Simulation summary

[DFT-r2SCAN] La3ZnSi3 (Cmcm), (130) surface: surface energy γ = 0.93 J/m^2
[DFT-r2SCAN] LaCd3As3 (Ama2), Vac_Cd× center: M_tot(with vacancy) − M_tot(pristine) = 0.00 μ_B